First-principles data

Crystal & Symmetry & System & Theory & Remark & Result \\
\hline
fluorinated m-HfO2(-111) with 18.3 F/nm² & - & reaction Hf* + 4 F* + 2 HNMe2(g) → Hf vacancy + HfF2(NMe2)2(g) + 2 HF(g) at a top Hf atom (originally bonded to 6 F; already out on the surface, 6.3 Å from its lattice site), in a rebuilt form of the surface, 1.31 nm² cell & r2SCAN+rVV10 & this method missed its lab check on which materials etch; the surface has many rebuilt forms, and lower ones may exist; the surface is metastable, as it has a lower form & overall reaction energy per atom removed 4.85 eV \\
diamond (carbon) & - & boron interstitial, net spin 0 μB at charge +1 and 1 μB at charge 0, in a metastable form at charge +1 & HSE06 & such barriers missed their lab check, and real ones can be far lower & classical capture barrier from the configuration-coordinate curves (hole capture at charge 0) 0.98 eV; Marcus capture barrier (hole capture at charge 0) 1.71 eV \\
monoclinic HfO2 & P21/c & Mg on Hf's site next to Sn on Hf's site, charge -1, spin 1/2, about C1 symmetry, nucleus: O with 2 Hf at 1.98 to 2.01 Å and 1 Mg at 2.13 Å, 2.73 Å from the atom with the most spin & HSE06 & this charge is never the stable one & isotropic ¹⁷O hyperfine coupling a -5.05 MHz; axial ¹⁷O hyperfine coupling b (A∥ = a + 2b) -5.66 MHz; quadrupole coupling eQVzz/h of ¹⁷O 1.23 MHz; field-gradient asymmetry η 0.16; net spin on the atom (in its Voronoi cell) 0.030 electrons; net s spin on the atom (in its PAW sphere) 0.001 electrons \\
Sn-substituted cubic BN (F-43m) ([Sn] = 2.7×10²¹ cm⁻³, 3.12% of B sites) & - & periodic array of neutral dopants, at the undoped r2SCAN lattice, no spin-orbit coupling & HSE06 on r2SCAN geometries & this method missed its lab check & calculated change in the band gap (undoped host with as many electrons in jellium) -0.117 eV; optical effective mass (undoped host with as many electrons in jellium) 0.420 m_e; unscreened plasma energy (undoped host with as many electrons in jellium) 2.95 eV \\
Si(100) 2×1 with both atoms of every dimer bearing one F & - & etch step (*Ge)(*Si)SiF2 + F(g) → (*Ge)SiF3 + *Si• (F• breaking the Si-Si back bond; once the site has reacted with 1 F2; Ge in place of one of the site's Si neighbours), 1.18 nm² cell & HSE06-D3(BJ)//r2SCAN+rVV10 & not checked against measurements; the path was followed in a higher electronic state & reaction energy (from the separated reactants to the product) -3.85 eV \\
substitutional hydrogen on an oxygen site, H_O, in amorphous indium tin zinc oxide (In:Sn:Zn = 1:1:1) & - & mean over sites, Fermi level at the conduction band minimum, against ½O2 and ½H2 & HSE06 & a learned potential made the glass; not checked against measurements & formation energy (charge +1) 2.92 eV \\
amorphous HfO2 on amorphous InGaZn4O7 & - & O atom (bonded to 1 H at 0.96 Å, 2 Zn at 2.10 to 2.14 Å and 1 In at 2.28 Å; bonded to the added H; 2.5 Å into the amorphous InGaZn4O7 from the interface) at an O vacancy with added 2 H (charge +4; 1.0 Å into the amorphous InGaZn4O7 from the interface) in a stack & HSE06 ΔSCF & atoms' shifts narrowly missed their lab check; one small model of the interface; includes a wider rearrangement of the stack; the passivant doesn't stay bonded at the defect & core-level O 1s binding-energy shift (relative to the same atom without the defect) 2.81 eV \\
amorphous In-Zn-O with In:Zn = 1:1 & - & In atom (bonded to 5 O; 3.36 Å from the defect) at an O vacancy holding one H (charge -1; as H on metal; the missing O was bonded to 1 In and 2 Zn; nearest metals Zn at 1.8 Å, In at 2.4 Å, Zn at 2.4 Å, In at 3.4 Å and Zn at 3.7 Å) & HSE06 on r2SCAN geometries & such values missed their lab check, which had only other elements; a learned potential made the glass; it may ionize in a larger cell; metals trap two of the electrons, and in HSE06 such forms are almost never as stable as charge +1 & quadrupole coupling C_Q of ¹¹⁵In 121 MHz \\
reaction MoH2Cp2* + O* → MoH2(cyclo[CCHCHCHCH])(Cp)* + OH* on Mo(321) precovered with 10.8 O per nm² & - & 1.67 nm² cell & r2SCAN+rVV10//rev-vdW-DF2 & the same calculation in rev-vdW-DF2 missed its lab check on clean surfaces' barriers; the barrier may be far too high, as the path may not begin at the reactant's lowest pose; the clean surface's cell may differ in width; it binds differently on the clean surface & energy of the transition state less that on the clean surface, both relative to the gas 3.75 eV \\
monoclinic gallia & - & cobalt on the gallium site, on the Ga site with 6 O neighbours at a mean 2.00 Å, net spin 2 μB at charge 0 and 3 μB at charge -1, in a metastable form at charge 0 & HISS & a lower electronic state was found; such values missed their lab check & emission width at 0 K (electron capture at charge 0) 0.66 eV \\
second TS in the aqueous In-N bond-breaking reaction between H3PO4 and the In(OH)F(H2O)-NHIn(OH)2(H2O) cluster model of InN & - & 3 further explicit waters, etchant at 1 mol/L, a path on which the metal first binds the new group; at this point: In-N breaks and H transfer & B3LYP-D4/C-PCM & - & In-N distance (bond to the leaving group) 2.928 Å; magnitude of the imaginary frequency 177 cm-1 \\
4H-silicon carbide & - & complex formed by vanadium on the silicon site and a hydrogen interstitial, 4H polytype, charge -1, nearly C3v symmetry, local vibrational mode: the 3rd highest of 3 & PBEsol at r2SCAN's lattice & - & harmonic wavenumber 1176 cm-1 \\
a-InGaZnO4 with 6.9 surface OH sites per nm² & - & band of the wag of SiH2 bonded to two O (mixed with the antisymmetric Si-O stretch of O bonded to Ga and Si; one mode per cell) at the reacting site after the step O-H* + O-SiH3* → (O)2SiH2* + H2 (earlier: SiH3(NiPr2) binds at O-H and loses NiPr2 as HNiPr2), 1.2 nm² cell & PBEsol & not checked against measurements; one small patch, and a learned potential made the glass; the product may have lower forms; rough, from few k-points & infrared intensity (per cell, summed over both in-plane directions) 320 km/mol \\
amorphous In-Ga-Zn oxide (In:Ga:Zn = 1:4:1) & - & O atom (bonded to 2 Ga and 1 Zn at 1.85 to 1.96 Å), defect-free, quenched sample 6 & HSE06 on r2SCAN geometries & such values missed their lab check; a learned potential made the glass & quadrupole coupling C_Q of ¹⁷O 4.77 MHz \\
a Ga dangling bond (backed by two As and one O) with added S near the interface of Al2O3 on cation-terminated In0.5Ga0.5As(001) & - & 0.4 Å into the In0.5Ga0.5As from interface 1, the upper cation-terminated (001) face of In0.5Ga0.5As against Al2O3 & TASK & one site in one model; one charge is only metastable; a lower structure may be missing; the passivant also bonds to other atoms; the same calculation in HSE06 missed its lab check & transition level above valence band of In0.5Ga0.5As (0/-1) -0.42 eV \\
cubic aluminum (Al) & Fm-3m & copper diffusing by the vacancy mechanism, on Al's site, paired with a vacancy of Al & optB86b-vdW on r2SCAN geometries & the same calculation in r2SCAN missed its lab check on differences between solutes & activation energy of diffusion with equilibrium vacancies 1.08 eV; activation energy of diffusion at a fixed vacancy concentration 0.56 eV \\